Calculated properties

a 5-atom Al cluster on θ-TaN(0001), with a full layer of NH in the places of the next N, lowest form found, unreacted with the surface by r²SCAN+rVV10 (remark: this method missed its lab check; rests on an intact structure that is metastable against reacting with the surface; the program warned about an electronic state; the slab's magnetism may be an artefact; an idealized termination) -> energy to detach one atom as an isolated adatom -0.73 eV